First-principles data

amorphous SiO2 with 4.1 OH per nm², band of the antisymmetric C-H stretch of CH3 bonded to N (the higher in wavenumber of 2 such; 4 modes per cell) at the reacting site after the step O-H* + SiMe2(NMe2)2 → O-SiMe(NMe2)2* + CH4, 1.5 nm² cell by rev-vdW-DF2 (remark: such values missed their lab check in r2SCAN+rVV10; one small patch, and a learned potential made the glass; the product may have lower forms) => intensity-weighted average harmonic wavenumber 3029 1/cm
(2×1) Si(001) with H termination everywhere else, gain peak (mostly the Si-H stretch of SiH bonded to three Si) in the infrared difference spectrum (after less before, reacting groups only, field normal to the surface, 20 cm-1 line width) of the step Si2H6(g) → Si2H5* + H* (at the two atoms of one dimer (bare Si and bare Si)), 2.4 nm² cell by r²SCAN+rVV10 (remark: the product may have lower forms) => harmonic normal-mode frequency 2154 1/cm
β-Si₃N₄(0001) with 6.0 NH₂/nm² and 6.0 NH/nm², band of the Mo-C stretch of C bonded to Mo and O (the lower in wavenumber of 2 such; one mode per cell) at the reacting site after the step Mo(CO)6 → Mo(CO)5* + CO, 1.5 nm² cell by r²SCAN+rVV10 (remark: such values missed their lab check in r2SCAN+rVV10; the product may have lower forms) => harmonic normal-mode frequency 424 1/cm, harmonic wavenumber ν̃ of the deuterated analogue (D instead of H) 424 1/cm